DFT results

PBEsol run on NaBiOTe (space group P4/nmm) finished: calculated smallest valence-to-conduction band gap at the same k-point = 0.631 eV
r2SCAN run on RbLaS2 (space group R3m), on the lattice of CsLaS2 finished: calculated smallest valence-to-conduction band gap at the same k-point = 3.353 eV
HISS run on CaClI (space group C2/m, No. 12), +3% strain along the [001] axis, no transverse cell relaxation finished: calculated smallest valence-to-conduction band gap at the same k-point = 5.798 eV
PBE0 run on Ru3As7P5 (space group P1, No. 1), +3% strain along the [010] axis, no transverse cell relaxation finished: calculated smallest valence-to-conduction band gap at the same k-point = 2.348 eV
r2SCAN0 run on Al5As2Sb3 (space group Imm2, No. 44) finished: calculated smallest valence-to-conduction band gap at the same k-point = 2.390 eV
GW (G0W0@HSE06) run on SiSSe (space group Ima2, No. 46), under 6 GPa finished: calculated smallest valence-to-conduction band gap at the same k-point = 3.861 eV
DD-RSH-CAM run on N2O (space group Pnma), at 1 GPa finished: calculated smallest valence-to-conduction band gap at the same k-point = 11.16 eV
PBEsol run on h-MgO (space group P63/mmc) finished: calculated smallest valence-to-conduction band gap at the same k-point = 3.290 eV [experiment: MgO (Fm-3m): band gap = 7.8 eV (direct)]